Calculated properties

## Si2ON2 (Cmc21), Cd on Si's site
DD-RSH-CAM results
ZPL energy for electron capture by the -1 charge state: 5.03 eV
E$_{rel}$ (e⁻ capture at q = -1): 1.18 eV
mean phonon energy ħω for electron capture at q = -1: 97 meV
lower-bound Huang-Rhys factor for capture of an electron by the defect with charge -1: 12.2
classical energy barrier to non-radiative electron capture by the defect in charge state -1: 3.14 eV
luminescence peak if a centre of charge -1 captures an electron radiatively: 3.85 eV

## beta-SiC, Ag$_{\mathrm{C}}$
r²SCAN with HSE06 band edges results
remark: an unsure finite-size correction
zero-phonon transition energy for hole capture by the q = +2 defect: 1.19 eV
Franck–Condon shift for hole capture at charge +2: 0.43 eV
mean energy of the phonons coupled to hole capture by a centre of charge +2: 62 meV
ΔE$_{b}$ (classical, nonradiative hole capture, q = +2): 0.34 eV
emission bandwidth at room temperature for hole capture by a center of charge +2: 0.42 eV

## zinc-blende ZnSe (F-43m), Ta on Zn's site
r²SCAN with HSE06 band edges results
ZPL energy for electron capture by the +2 charge state: 1.55 eV
E$_{rel}$ (e⁻ capture at q = +2): 0.29 eV
mean phonon energy ħω for electron capture at q = +2: 24 meV
lower-bound Huang-Rhys factor for capture of an electron by the defect with charge +2: 11.8
classical energy barrier to non-radiative electron capture by the defect in charge state +2: 1.41 eV
PL FWHM (300 K, electron capture, initial charge +2): 0.30 eV

## rhombohedral AlF$_{3}$, Zn$_{\mathrm{Al}}$
r²SCAN with HSE06 band edges + a polaron self-interaction correction results
remark: this method missed its lab check on levels
ZPL energy for electron capture by the 0 charge state: 6.38 eV
E$_{rel}$ (e⁻ capture at q = 0): 1.57 eV
mean phonon energy ħω for electron capture at q = 0: 84 meV
lower-bound Huang-Rhys factor for capture of an electron by the defect with charge 0: 18.7
classical energy barrier to non-radiative electron capture by the defect in charge state 0: 3.68 eV
PL FWHM (300 K, electron capture, initial charge 0): 0.89 eV

## Si2CN4 (Aea2), interstitial B
r²SCAN with HSE06 band edges results
remark: a lower state may be missing
ZPL energy for electron capture by the +1 charge state: 2.95 eV
E$_{rel}$ (e⁻ capture at q = +1): 1.42 eV
mean phonon energy ħω for electron capture at q = +1: 104 meV
lower-bound Huang-Rhys factor for capture of an electron by the defect with charge +1: 13.6
classical energy barrier to non-radiative electron capture by the defect in charge state +1: 0.42 eV
PL FWHM (300 K, electron capture, initial charge +1): 0.92 eV

## ordered Ga$_{0.125}$Al$_{0.875}$N (#8), Mo$_{\mathrm{Ga}}$, atomically ordered alloy
DD-RSH-CAM results
ZPL energy for electron capture by the +2 charge state: 4.06 eV
E$_{rel}$ (e⁻ capture at q = +2): 0.80 eV
mean phonon energy ħω for electron capture at q = +2: 98 meV
lower-bound Huang-Rhys factor for capture of an electron by the defect with charge +2: 8.2
classical energy barrier to non-radiative electron capture by the defect in charge state +2: 3.30 eV
luminescence peak if a centre of charge +2 captures an electron radiatively: 3.25 eV

## h-BN (P63/mmc), interstitial Zn
r²SCAN+rVV10 with HSE06 band edges results
remark: a lower state may be missing
ZPL energy for electron capture by the +1 charge state: 2.76 eV
E$_{rel}$ (e⁻ capture at q = +1): 0.71 eV
mean phonon energy ħω for electron capture at q = +1: 72 meV
lower-bound Huang-Rhys factor for capture of an electron by the defect with charge +1: 9.9
classical energy barrier to non-radiative electron capture by the defect in charge state +1: 1.48 eV
PL FWHM (300 K, electron capture, initial charge +1): 0.56 eV

## C (#227), Ti$_{\mathrm{C}}$
r²SCAN with HSE06 band edges results
remark: this method missed its lab check on levels
zero-phonon transition energy for hole capture by the q = -1 defect: 4.24 eV
Franck–Condon shift for hole capture at charge -1: 0.17 eV
mean energy of the phonons coupled to hole capture by a centre of charge -1: 48 meV
ΔE$_{b}$ (classical, nonradiative hole capture, q = -1): 24.04 eV
emission bandwidth at room temperature for hole capture by a center of charge -1: 0.25 eV